DFT results

At the DFT (r2SCAN) level, tetragonal Hf3MnRu4 (P4/mmm) shows a ΔH_f of -0.7 eV/atom.